Simulation summary

* interstitial H in amorphous In-Al-O with an In/Al atomic ratio of 2/1: HISS (remark: a learned potential made the glass; not checked against measurements; only 6 of 12 sites gave a value; in r2SCAN it would probably ionise first at most sites; a larger cell would probably lower r2SCAN's barrier at some sites) σ(Em,min) over sites, metal-bound H → OH, q = -1 0.28 eV
* H interstitial in amorphous In-Mg-Zn-O (In:Mg:Zn = 3:1:2): r²SCAN (remark: a learned potential made the glass; not checked against measurements) standard deviation across sites of the minimum activation energy for a single proton jump to another O, in the +1 charge state 0.26 eV
* Cl interstitial in amorphous In-Ga-Zn-O (In:Ga:Zn = 10:1:1): HSE06 (remark: a learned potential made the glass; not checked against measurements; a lower hop is often missed; one hop doesn't show how mobile it is) σ over sites of the minimum single-hop migration barrier, Cl at q = -1 0.65 eV
* F_O defect in a-In-Ga-O (In/Ga = 1/5): HSE06 (relaxed in HSE06) (remark: a learned potential made the glass; not checked against measurements; a lower hop is often missed; one hop doesn't show how mobile it is) σ over sites of the minimum single-hop migration barrier, F at q = +1 0.64 eV
* single hydrogen atom at an oxygen vacancy site in amorphous In-Al-Zn oxide, cation ratio In:Al:Zn = 3:1:2: r²SCAN (remark: a learned potential made the glass; not checked against measurements; in r2SCAN it would probably ionise first at some sites) spread (1σ) over sites in the smallest single-hop diffusion barrier of H among the cations, charge state +1 0.57 eV, σ(Em,min) over sites, metal-bound H → OH, q = +1 0.38 eV
* Cl on O's site in amorphous In-Zn oxide (In:Zn = 1:3): HISS (remark: a learned potential made the glass; not checked against measurements; a lower hop is often missed; one hop doesn't show how mobile it is) σ over sites of the minimum single-hop migration barrier, Cl at q = +1 0.90 eV
* interstitial H in amorphous In-Hf-O with an In/Hf atomic ratio of 5/1: HSE06 (relaxed in HSE06) (remark: a learned potential made the glass; not checked against measurements; only 7 of 18 sites gave a value; in r2SCAN it would probably ionise first at some sites; a larger cell would probably lower r2SCAN's barrier at some sites) σ(Em,min) over sites, metal-bound H → OH, q = -1 0.27 eV
* interstitial H in amorphous In-Sn-O with an In/Sn atomic ratio of 9/1: HSE06 (remark: a learned potential made the glass; not checked against measurements) standard deviation across sites of the minimum activation energy for a single proton jump to another O, in the +1 charge state 0.23 eV